Simulation summary

We ran effective-mass theory with HSE06 parameters and dopant level on silicon strained by −0.1% and containing 7.5×10¹⁴ antimony atoms per cm³ and found that its BE is 34.9 meV and its RMS radius is 3.21 nm.
When Hf3Be4H (Imm2, no. 44) is calculated with r²SCAN, the atomic volume is 12.8 A^3/atom.
When ZnTe with Cu impurities at 10^16.9 cm⁻³, grown at 600 °C under conditions corresponding to 0.93 on a scale from anion-poor (0) to anion-rich (1) is calculated with VASP (PBEsol with hybrid band edges) (remark: in holes, at the solubility limit), the log10 of the doping limit per cubic centimeter is 18.22.
When the MgH2F4(010) surface (Pmn21, no. 31) is calculated with r²SCAN+rVV10, the surface energy is 0.26 J/m2.